Computed values

## Cs4TeHI [I4mm], (100) surface plane, t_film = 14.1 Å
r2SCAN results
E_surf: 0.2 J/m2